Compound; Space group; Case; Functional; Frequency below which heat is carried (50%) [cm-1]; Frequency below which heat is carried (90%) [cm-1]
Co5LiS8; F-43m; at 600 K; DFT-r2SCAN; 63; 126